ZrNi2Cd3 [P6/mmm]
functional: PET-OMat-S (machine-learned potential)
heat of formation: 0.1 eV/atom

Bi<sub>2</sub>Ga<sub>4</sub>SeS [I-4m2]
functional: SevenNet-0 (machine-learned potential)
heat of formation: -0.1 eV/atom

AlTlHg<sub>2</sub>Cl<sub>4</sub> [Cm]
functional: PBEsol
heat of formation: -1.0 eV/atom

BeCd<sub>4</sub>S<sub>5</sub> [I-4m2]
functional: PBEsol
heat of formation: -0.7 eV/atom

MoZrTi<sub>2</sub>Se<sub>8</sub> [P2/m]
functional: HSE06
remark: doubtful: it includes the strain energy of another functional's geometry
heat of formation: -1.1 eV/atom

Y<sub>3</sub>Sb<sub>2</sub>Te [P-3m1]
functional: PBEsol
heat of formation: -1.3 eV/atom

Ti<sub>4</sub>Ge<sub>2</sub>SnPb [P2/m]
functional: LDA
heat of formation: -0.3 eV/atom

Al<sub>3</sub>Ni<sub>3</sub>Co<sub>2</sub> [P4/mmm]
functional: PBEsol
heat of formation: -0.4 eV/atom

Rh<sub>5</sub>Y<sub>2</sub>P<sub>2</sub> [P4/mmm]
functional: HSE06
heat of formation: -1.2 eV/atom

TaHfVS<sub>6</sub> [R3]
functional: r2SCAN+D3(BJ)
remark: doubtful: it includes the strain energy of another functional's geometry
heat of formation: -1.4 eV/atom

Zr2HgAl [Amm2]
functional: PBEsol
heat of formation: -0.3 eV/atom

SbBN<sub>2</sub> [P2<sub>1</sub>/m]
functional: r2SCAN+D3(BJ)
remark: doubtful
heat of formation: 0.4 eV/atom

Ba<sub>2</sub>Zn<sub>2</sub>PBiO [Cm]
functional: PBEsol
heat of formation: -1.1 eV/atom

ordered Ga<sub>0.375</sub>Al<sub>0.625</sub>N [P1], ordered P1 structure with 58% unlike-atom pairs
functional: r2SCAN
heat of formation: -1.3 eV/atom

AlGa<sub>6</sub>N<sub>3</sub>As<sub>4</sub> [Imm2]
functional: vdW-DF2
heat of formation: -0.1 eV/atom

PbGe<sub>2</sub>SeTe<sub>2</sub> [Immm]
functional: LAK
remark: doubtful: it includes the strain energy of another functional's geometry
heat of formation: -0.1 eV/atom